Task: estimate the r²SCAN+rVV10//rev-vdW-DF2 result for the reaction W(CH3)Br4* + H* → WBr4* + CH4* on the W(110) surface (remark: this method puts whole depositions too far uphill).
Answer: surface reaction energy ΔE, each adsorbate in its own cell 0.05 eV

Q: What does rev-vdW-DF2 give for the bond scission of adsorbed CH3CH2CHC that gives CH3CHCHC* and H* on iridium (100) (remark: not checked against measurements)?
A: The surface reaction energy ΔE, each adsorbate in its own cell is -0.34 eV.

Task: estimate the r²SCAN+rVV10 result for the reaction C=C + HBr → C(Br)-CH of one molecule with one C=C bond in hydrogen-containing amorphous carbon (36 at.% H, cell formula C96H54) (at a typical 1.32 Å C=C bond, attacked C bonded to 3 C, the other C bonded to 3 C at 116° and 126° to the bond) (remark: this method missed its lab check on reaction energies; the glass is a bond-switching model).
Answer: energy of the product minus that of the free molecule plus the empty glass 1.84 eV

Task: estimate the RPBE//rev-vdW-DF2 result for the reaction Si3H8* → SiH3SiHSiH3* + H* on Ni-terminated δ-Ni2Si(100) (axes b < a < c) precovered with 2.9 CH2CHCH2 per nm² (A = 1.05 nm²) (remark: not checked against measurements; the layer rearranges into a higher form than its reference, and a lower one may exist; an adsorbate has partly split; it may split as it lands; an adsorbed state may be short-lived).
Answer: surface reaction energy ΔE, each adsorbate in its own cell -0.07 eV

Task: estimate the optB88-vdW//rev-vdW-DF2 result for dissociation of adsorbed HF into adsorbed F and H on Al-terminated RuAl(100) precovered with 14.9 F per nm² (A = 1.07 nm²) (remark: not checked against measurements; the surface itself rearranges; the layer rearranges into a higher form than its reference, and a lower one may exist).
Answer: surface reaction energy ΔE, each adsorbate in its own cell -1.07 eV

Task: estimate the r²SCAN+rVV10//rev-vdW-DF2 result for the surface reaction cyclo[CCHCHCHCH]* → CHCHCHCCH* on a NiAl(100) surface terminated by Al (remark: not checked against measurements).
Answer: surface reaction energy ΔE, each adsorbate in its own cell -0.09 eV

Q: What does rev-vdW-DF2 give for the reaction CH2CHCH2* → CH2CHCH* + H* on Al/Ir-terminated IrAl(110) precovered with 3.9 Al per nm² (1.02 nm² cell) (remark: not checked against measurements)?
A: The surface reaction energy ΔE, each adsorbate in its own cell is -0.22 eV.

Task: estimate the r²SCAN+rVV10//rev-vdW-DF2 result for the bond scission of adsorbed CHCOH that gives CHCO* and H* on rhodium (100) (remark: not checked against measurements).
Answer: surface reaction energy ΔE, each adsorbate in its own cell 0.11 eV

Task: estimate the rev-vdW-DF2 result for the elementary step *SiF2N(CH3)2 → *SiFN(CH3)2 + *F on tetragonal-phase MoSi2(110) with mixed Mo/Si termination (remark: not checked against measurements).
Answer: surface reaction energy ΔE, each adsorbate in its own cell 0.63 eV

Q: What does r²SCAN on r²SCAN+rVV10 geometries give for the reaction Si-O + HBr → Si-Br + H-O of one molecule with one Si-O bond in B- and P-doped silica glass with B:P:Si = 3:2:14 (simulated as Si28B6P4O75) (for one representative 1.62 Å Si–O bond, attacked Si coordinated by 4 O, leaving O by 2 Si, Si–O–Si angle 142°) (remark: the same calculation in r2SCAN+rVV10 missed its lab check on reaction energies; the glass is a bond-switching model; the attacked bond doesn't fully break)?
A: The energy of the product minus that of the free molecule plus the empty glass is 1.69 eV.

Q: What does RPBE//rev-vdW-DF2 give for the reaction Ti(NH3)CpCl3* → Ti(HCl)(NH2)CpCl2* on N/Ti-terminated TiN(100) (remark: this method puts whole depositions too far uphill)?
A: The surface reaction energy ΔE, each adsorbate in its own cell is 1.54 eV.

Task: estimate the r²SCAN+rVV10 result for the reaction As-As + HF → As-F + H-As of one molecule with one As-As bond in As2Se3 (amorphous) (at one typical 2.51 Å bond, attacked As bonded to 2 Se and 1 As, leaving As bonded to 2 Se and 1 As at 94° and 101° to the bond) (remark: this method missed its lab check on reaction energies; a learned potential made the glass).
Answer: energy of the product minus that of the free molecule plus the empty glass 0.74 eV